With r2SCAN meta-GGA, we obtain for MgRuGe2 [Cmcm] a plasma frequency of 2.64 eV, a rms Fermi velocity of 4.29 ×10⁵ m/s, a resistivity times mean free path of 36.2 ×10⁻¹⁶ Ω m², a lowest plasma frequency of 2.40 eV, a highest plasma frequency of 2.77 eV and a resistivity times mean free path along best axis of 34.4 ×10⁻¹⁶ Ω m².
Calculations on La2FeRuAs2O2 [P-4m2] with r2SCAN meta-GGA yield a plasma frequency of 0.69 eV, a rms Fermi velocity of 2.74 ×10⁵ m/s, a resistivity times mean free path of 308 ×10⁻¹⁶ Ω m², a lowest plasma frequency of 0.11 eV, a highest plasma frequency of 0.85 eV and a resistivity times mean free path along best axis of 208 ×10⁻¹⁶ Ω m².
With r2SCAN meta-GGA, we obtain for Mg3Pd2PtIn3 [P-62m] a plasma frequency of 5.01 eV, a rms Fermi velocity of 7.62 ×10⁵ m/s, a resistivity times mean free path of 16.3 ×10⁻¹⁶ Ω m², a lowest plasma frequency of 4.97 eV, a highest plasma frequency of 5.03 eV and a resistivity times mean free path along best axis of 15.1 ×10⁻¹⁶ Ω m².
With r2SCAN meta-GGA, we obtain for Y3NiSn5 [P-62m] a plasma frequency of 3.84 eV, a rms Fermi velocity of 4.67 ×10⁵ m/s, a resistivity times mean free path of 17.1 ×10⁻¹⁶ Ω m², a lowest plasma frequency of 3.07 eV, a highest plasma frequency of 4.17 eV and a resistivity times mean free path along best axis of 14.7 ×10⁻¹⁶ Ω m².
Calculations on RhPd3Sb2 [C2/m] with r2SCAN meta-GGA yield a plasma frequency of 3.81 eV, a rms Fermi velocity of 3.90 ×10⁵ m/s, a resistivity times mean free path of 15.3 ×10⁻¹⁶ Ω m², a lowest plasma frequency of 3.22 eV, a highest plasma frequency of 4.38 eV and a resistivity times mean free path along best axis of 11.7 ×10⁻¹⁶ Ω m².
Calculations on NiRu2Pt8 [C2/m] with r2SCAN meta-GGA yield a plasma frequency of 3.97 eV, a rms Fermi velocity of 2.77 ×10⁵ m/s, a resistivity times mean free path of 9.78 ×10⁻¹⁶ Ω m², a lowest plasma frequency of 3.66 eV, a highest plasma frequency of 4.18 eV and a resistivity times mean free path along best axis of 8.75 ×10⁻¹⁶ Ω m².
With r2SCAN meta-GGA, we obtain for Sc6Ir5Cu [Immm] a plasma frequency of 3.80 eV, a rms Fermi velocity of 4.90 ×10⁵ m/s, a resistivity times mean free path of 17.5 ×10⁻¹⁶ Ω m², a lowest plasma frequency of 3.01 eV, a highest plasma frequency of 4.17 eV and a resistivity times mean free path along best axis of 15.0 ×10⁻¹⁶ Ω m².
With r2SCAN meta-GGA, we obtain for MgSi [P21/m] a plasma frequency of 3.94 eV, a rms Fermi velocity of 7.55 ×10⁵ m/s, a resistivity times mean free path of 26.1 ×10⁻¹⁶ Ω m², a lowest plasma frequency of 3.56 eV, a highest plasma frequency of 4.15 eV and a resistivity times mean free path along best axis of 23.3 ×10⁻¹⁶ Ω m².
Calculations on TiFeIr4Zn2 [P4/mmm] with r2SCAN meta-GGA yield a plasma frequency of 3.61 eV, a rms Fermi velocity of 6.26 ×10⁵ m/s, a resistivity times mean free path of 24.4 ×10⁻¹⁶ Ω m², a lowest plasma frequency of 3.59 eV, a highest plasma frequency of 3.62 eV and a resistivity times mean free path along best axis of 24.3 ×10⁻¹⁶ Ω m².
With r2SCAN meta-GGA, we obtain for Sc5Ga2Te2 [Cmce] a plasma frequency of 1.48 eV, a rms Fermi velocity of 2.16 ×10⁵ m/s, a resistivity times mean free path of 51.8 ×10⁻¹⁶ Ω m², a lowest plasma frequency of 1.38 eV, a highest plasma frequency of 1.57 eV and a resistivity times mean free path along best axis of 46.6 ×10⁻¹⁶ Ω m².
Calculations on BaPdGa3 [Cmcm] with r2SCAN meta-GGA yield a plasma frequency of 3.94 eV, a rms Fermi velocity of 6.10 ×10⁵ m/s, a resistivity times mean free path of 20.9 ×10⁻¹⁶ Ω m², a lowest plasma frequency of 3.40 eV, a highest plasma frequency of 4.21 eV and a resistivity times mean free path along best axis of 17.7 ×10⁻¹⁶ Ω m².
With r2SCAN meta-GGA, we obtain for MgNiCu [Imma] a plasma frequency of 5.26 eV, a rms Fermi velocity of 5.24 ×10⁵ m/s, a resistivity times mean free path of 9.59 ×10⁻¹⁶ Ω m², a lowest plasma frequency of 4.93 eV, a highest plasma frequency of 5.54 eV and a resistivity times mean free path along best axis of 8.64 ×10⁻¹⁶ Ω m².